Within GGA-PBEsol, CsRbHgO2 (I4mm) is found to have a hole conductivity effective mass (directional harmonic mean) of 1.709 m0, a G_Hill of 10.28 GPa, an E_VRH of 27.23 GPa, a c11 of 31.90 GPa and a c12 of 15.98 GPa.
Within r2SCAN+D3(BJ), KNaCu2TeSe (C2/m) is found to have a hole conductivity effective mass (directional harmonic mean) of 0.224 m0 and a mixing energy relative to KNaCu2Te2 and KNaCu2Se2 in the P-3m1 structure of 10.12 meV/atom.
Within optB86b-vdW, CaZn5S4Se2 (P3m1) is found to have a hole conductivity effective mass (directional harmonic mean) of 0.496 m0.
Rb2AgInI4 (P2/m) was studied in SCAN (remark: doubtful), where its hole conductivity effective mass (directional harmonic mean) equals 1.087 m0.
Sr2AsCl (R-3m) was studied in r²SCAN, where its hole conductivity effective mass (directional harmonic mean) equals 0.713 m0.
Within PBEsol+SOC, Li2ReBr2Cl4 (P-1) (remark: not the ground state; doubtful) is found to have a hole conductivity effective mass (directional harmonic mean) of 1.932 m0.
Within BLYP, RbCdIrI2Br2Cl2 (P1) is found to have a hole conductivity effective mass (directional harmonic mean) of 2.455 m0.
MgHgO2 (R-3m) was studied in GGA-PBEsol, where its hole conductivity effective mass (directional harmonic mean) equals 1.302 m0, its G_Hill equals 27.91 GPa, its E_VRH equals 76.89 GPa, its c11 equals 145.9 GPa and its c12 equals 49.39 GPa.